Calculated properties

At the VASP (HSE06 on PBE+U geometries) level, the 8 nm Ga$_{19}$In$_{17}$N$_{36}$ film with Ca–P defect complexes shows a defect level (VBM = 0) of 0.8035 eV, an electron capture barrier height of 0.120 eV, a common logarithm of the Shockley–Read–Hall recombination lifetime of -8.45 s and an internal quantum efficiency under 1000 A/cm² injection of 25.6 %. At the r²SCAN level, trigonal Ag1 Hg1 (#164) shows a mass density of 12.32 g/cm^3, an energy above the convex hull of competing phases of 62 meV atom⁻¹, an E$_{coh}$ of 1.60 eV per atom and a DOS at E$_{F}$ of 0.23 per eV per atom. According to our DFT code (r2SCAN), Mo(100)|MgO|MnO has an electronic work function φ of 2.36 eV, an E$_{order}$ of 17.9 meV, a stress in the film of 4.94 N/m and an ideal work of adhesion of 2.55 J/m2. At the HSE level, triclinic Br2 Nb1 S2 (#2) shows a computed lowest direct bandgap of 2.47 eV. At the r²SCAN level, rhombohedral Al1 Co1 O3 (#148) shows a volume per atom of 8.5 Å³ per atom. At the r²SCAN level, tetragonal Be1 Li2 O2(1 0 1) (#122) shows a γ$_{surf}$ of 0.86 J/m2. According to VASP (PBEsol), CdTe, doped with 10^16.9 cm⁻³ P and 10^17 cm⁻³ Cl, grown at 400 °C with anion share 0.3 has a base-10 logarithm of the hole concentration per cm³ of 15.29, an acceptor ionization energy of 0.0498 eV, a decimal logarithm of the compensation charge density in cm⁻³ of 17 and a supersaturation Δμ of -0.00860 eV. According to r²SCAN, monoclinic Ca1 F4 Mg1 (#15) has a mass density of 3.18 g/cm^3, an energy above the convex hull of competing phases of 36 meV atom⁻¹ and an E$_{coh}$ of 5.22 eV per atom.